DFT results

DFT (PBEsol) gives C substituting for N (site 4 of 4) in Ti5VN3 (Cmmm) (1 in 12) a substitution energy E_sub of 2.20 eV. DFT (PBEsol) gives Zn substituting for Cu (site 2 of 2) in Rb2Cu2TiTe4 (C222) (1 in 8) a substitution energy E_sub of 0.46 eV. DFT (PBEsol) predicts that Ag substituting for Sn in SnGe3SeTe3 (Pm) (1 in 4) has a substitution energy E_sub of 0.54 eV. SevenNet-l3i5+D3(BJ) (machine-learned potential) gives the point defect Br_O (site 1 of 3) in sulphur trioxide (P21/c, no. 14) (1/24 substitution) a substitution energy E_sub of 1.89 eV. optPBE-vdW gives the point defect Cu_Ni (13-fold site) in Ni2Pt3Co4Fe3 (Pm, no. 6) (1/6 substitution) (remark: doubtful: it includes the strain energy of another functional's geometry) a substitution energy E_sub of 0.24 eV. HSE06+D3(BJ) gives the point defect Cl_S (next to 3 Ti) in MoTiS2Se2 (P3m1, no. 156) (1/8 substitution) (remark: doubtful: it includes the strain energy of another functional's geometry) a substitution energy E_sub of -0.29 eV. r2SCAN+SOC gives Pb substituting for Ga in Ni2AuGa (P4/mmm) (1 in 8) (remark: doubtful: it includes the strain energy of another functional's geometry) a substitution energy E_sub of 1.73 eV. hybrid DFT (HSE06) predicts that the point defect Cd_Si (6-fold site) in benitoite-type BaSi4O9 (1/8 substitution) has a substitution energy E_sub of 10.26 eV. mBEEF gives Ba substituting for Ta in TaB2 (P-3m1) (1 in 18) (remark: doubtful: it includes the strain energy of another functional's geometry) a substitution energy E_sub of 7.27 eV. SevenNet-l3i5 (machine-learned potential) predicts that the point defect C_N (site 5 of 6) in TaZr2Hf3N6 (P3m1, no. 156) (1/24 substitution) has a substitution energy E_sub of 1.16 eV. DFT (r2SCAN) predicts that the point defect Ag_Cu in Cu2NpGe2 (I4/mmm, no. 139) (1/10 substitution) (remark: doubtful: it includes the strain energy of another functional's geometry) has a substitution energy E_sub of -0.03 eV. hybrid DFT (HSE06) gives the point defect Cd_Ga in ordered YZn2Ga0.5Al1.5 (P-4m2, no. 115) (1/4 substitution) a substitution energy E_sub of 0.50 eV. DFT (r2SCAN) gives the point defect Ag_Pt in SnPtBaGe2 (I4mm, no. 107) (1/5 substitution) a substitution energy E_sub of 1.49 eV. hybrid DFT (HSE06) gives As substituting for Si in Co2AlSi2 (P-3m1) (1 in 18) a substitution energy E_sub of 0.83 eV. vdW-DF2 predicts that the point defect Se_S (site 1 of 6) in MoWNbS6 (P3m1, no. 156) (1/24 substitution) (remark: doubtful: it includes the strain energy of another functional's geometry) has a substitution energy E_sub of 0.93 eV. PET-OMat-S (machine-learned potential) gives Ru substituting for Fe in FeNi5P (P4/mmm) (1 in 4) a substitution energy E_sub of 0.96 eV. MACE-MPA-0 (machine-learned potential) predicts that Ag substituting for Pd (12-fold site) in MnPd5Ga (P4/mmm) (1 in 20) has a substitution energy E_sub of 0.26 eV. r2SCAN+SOC predicts that the point defect Zn_Sn in SnGa3Ba2 (Pmm2, no. 25) (1/4 substitution) (remark: doubtful: it includes the strain energy of another functional's geometry) has a substitution energy E_sub of 0.98 eV. DFT (r2SCAN) gives the point defect Sr_La in Ni2La2GeAs (P-6m2, no. 187) (1/8 substitution) a substitution energy E_sub of 0.97 eV. SevenNet-0 (machine-learned potential) gives the point defect Au_Ru in Al3Ru2 (I4/mmm, no. 139) (1/18 substitution) a substitution energy E_sub of 0.27 eV. DFT (r2SCAN) gives the point defect N_S (4-fold site) in Ta2MgS4 (Imm2, no. 44) (1/20 substitution) a substitution energy E_sub of 0.85 eV. DFT (r2SCAN) gives the point defect Ge_Sn in SnFeAg2S4 (Fmm2, no. 42) (1/4 substitution) (remark: doubtful: it includes the strain energy of another functional's geometry) a substitution energy E_sub of 0.19 eV. DFT (PBEsol) predicts that the point defect Cu_Ir in AlZnIr2 (P4/mmm, no. 123) (1/16 substitution) has a substitution energy E_sub of 0.64 eV. SevenNet-l3i5 (machine-learned potential) predicts that the point defect Zn_Ag in AgK2Sb (Cmcm, no. 63) (1/8 substitution) has a substitution energy E_sub of 0.11 eV.